Computed values

Calculations on the band of the in-plane vibration of H bonded to three Ru (2 modes per cell) at the reacting site before the step F* + H* → HF (earlier: HF dissociates at a bond to H) on Ru(0001) (clean) (simulation cell of 1.0 nm²) with rev-vdW-DF2 (remark: not checked against measurements) yield an IIR per cell (E ⊥ surface) of 0.0 km/mol.